Calculated properties

Crystal & Space group & System & Method & Remark & Result \\
\hline
Pd4BiP & Cm & - & HSE & - & formation energy from the elements -0.50 eV per atom \\
Sr-Ca-Mg compound SrCa$_{4}$Mg & No. 123 & - & PET-MAD-S 1.6 (machine-learned potential) & - & elastic stiffness c44 17.39 GPa; Poisson's ratio from the Hill-averaged bulk and shear moduli 0.237; polycrystalline longitudinal sound velocity 4.187 km/s; transverse elastic wave velocity in the polycrystal 2.459 km/s; θ$_{D}$ from the mean sound velocity 234.4 K \\
Sr-Ca-Zn compound Sr$_{3}$Ca$_{4}$Zn & No. 123 & (110)-oriented surface, 5.5 Å film & DFT-LDA & doubtful: it includes the strain energy of another functional's geometry & E$_{surf}$ 0.66 J/m² \\
Ba-In-Ga-Sn compound Ba$_{3}$InGaSn$_{2}$ & No. 44 & - & GGA-PBEsol & - & electronic DOS in a window of about ±0.4 eV centered on the Fermi energy 0.472 states/eV per atom \\
RhCo3N & Pm-3m & C substituting for N, 1 in 8 & GGA-PBEsol & - & electronic DOS in a window of about ±0.4 eV centered on the Fermi energy 1.237 states/eV per atom; electron spin polarization in an energy window around E$_{F}$ -46.18 %; maximum local spin moment 1.570 μB \\
bismuth antimonide (Bi$_{5}$Sb$_{7}$) & No. 8 & neutral missing Sb atom (site 1 of 5), 36-atom cell, Bi-rich & GGA-PBEsol & doubtful & formation energy 1.43 eV \\
titanium cobalt silicide (Ti$_{2}$Co$_{3}$Si) & No. 194 & (10$\bar{1}$0)-oriented surface, 8.3 Å film & HISS & - & work function Φ 4.13 eV \\
Hf-Pt-Pb compound HfPt$_{2}$Pb & No. 123 & - & r²SCAN & doubtful: the cell and its end members may not have kept one structure & energy of mixing ΔE$_{mix}$ (reference states: Hf$_{3}$Pb and Pt$_{3}$Pb, both in space group Pm$\bar{3}$m) -349.6 meV per atom \\
Ca3PtGa3Sn2 & P-62m & (10-10) surface, 18.7 Å film & HSE & - & electronic DOS in a window of about ±0.2 eV centered on the Fermi energy 0.365 states/eV per atom \\
LaAg2Sn & P63/mmc & Ge substituting for Sn, 1 in 8 & HSE & - & electronic DOS in a window of about ±0.4 eV centered on the Fermi energy 0.521 states/eV per atom \\
Y2IrSi & Amm2 & (010) surface, 6.2 Å film & r²SCAN & - & work function Φ 3.65 eV \\
AuGeTe4 & - & (100) film, about 10 Å thick (on the ordered crystal's own axes) & GGA-PBEsol & - & calculated E$_{g}$ 0.00 eV \\
Cu2 Hg1 S3 Se1 Sn1 & No. 8 & - & HSE & - & calculated E$_{g}$ 0.66 eV \\
GeS2 & P42/nmc & Mg substituting for Ge, 1 in 8 & r2SCAN+D3(BJ) & doubtful & substitutional energy 0.08 eV \\
rhenium chromium silicide (Re$_{4}$CrSi$_{3}$) & No. 140 & - & DFT-LDA & - & electronic DOS in a window of about ±0.4 eV centered on the Fermi energy 0.798 states/eV per atom \\
lithium zinc chloride (LiZnCl$_{3}$) & No. 12 & two-dimensional structure, 2 layers & vdW-DF-cx & - & electron affinity 3.36 eV \\
copper indium antimonide (Cu$_{2}$In$_{2}$Sb) & No. 12 & - & r²SCAN & - & electronic DOS in a window of about ±0.4 eV centered on the Fermi energy 0.367 states/eV per atom \\
zirconium gallium oxide (Zr$_{3}$GaO) & No. 63 & neutral missing Ga atom, 30-atom cell & r²SCAN & - & electronic DOS in a window of about ±0.4 eV centered on the Fermi energy 0.585 states/eV per atom \\
Cs2SnBr2Cl4 & I4/mmm & Se substituting for Br, 1 in 8 & r2SCAN+D3(BJ) & - & net μ$_{spin}$ per cell 1 μB; maximum local spin moment 0.518 μB \\
mercury zinc telluride (HgZn$_{3}$Te$_{4}$) & No. 8 & (010)-oriented surface, 8.7 Å film & HSE & - & electron affinity 3.48 eV \\
Y2IrIn & P4/mmm & - & GGA-PBEsol & - & electronic DOS in a window of about ±0.4 eV centered on the Fermi energy 0.570 states/eV per atom \\
Mn-Au compound Mn$_{3}$Au$_{4}$ & No. 139 & - & PBEsol+DMFT & not the ground state & largest screened d-shell local moment in the paramagnetic phase 3.823 μB; largest instantaneous d-electron local moment 3.918 μB \\
barium calcium indium antimonide (Ba$_{2}$CaIn$_{2}$Sb$_{4}$) & No. 12 & (010)-oriented surface, 7.7 Å film & r²SCAN & doubtful & electronic DOS in a window of about ±0.2 eV centered on the Fermi energy 0.294 states/eV per atom \\
Ba-Sr-Ca compound Ba$_{3}$Sr$_{3}$Ca$_{8}$ & No. 2 & neutral missing Ba atom (next to 2 Ba, 6 Ca and 4 Sr), 28-atom cell, from the pure elements & SCAN+rVV10 & doubtful: it includes the strain energy of another functional's geometry & formation energy 1.08 eV \\